Computed values

r2SCAN+rVV10 with the RPA's correction run on lithium bismuth magnesium oxide Li3BiMg2O6 [C2/m, No. 12], neutral oxygen monovacancy finished: RPA-corrected E_f(V_O) = 2.80 eV